Computed values

With r²SCANh, we obtain for triclinic Cu8 Ga1 La7 O16 [P-1] a theoretical Eg (direct) of 2.97 eV and a density ρ of 5.42 g cm⁻³.
Calculations on the (001) surface of V7Mn6Fe2 [P2/m] with r²SCAN yield a γ_surf of 2.18 J m⁻².